Formula & Case & Theory & Remark & IR intensity per cell with the field normal to the surface [km/mol] \\
\hline
otherwise H-covered Si(001)-2×1 & band of the symmetric Ge-H stretch of GeH3 bonded to Ge (one mode per cell) at the reacting site before the step GeH3* → GeH* + H2(g) (at the two atoms of one dimer (Ge-GeH3 and Ge-H)), 2.4 nm² cell & GGA-PBEsol & not checked against measurements & 28 \\
hydroxylated α-cristobalite SiO2(101) (single silanols, 4.9 OH/nm²) & band of the O-H stretch of OH bonded to Hf and Si (one mode per cell) at the reacting site before the step Hf-O-H* + ZrCl4 → Hf-O-ZrCl3* + HCl (earlier: HfCl4 binds at O-H and loses Cl as HCl, then H2O replaces the grafted group's Cl with OH, releasing HCl (three times)), supercell cross-section 1.6 nm² & rev-vdW-DF2 & not checked against measurements & 13 \\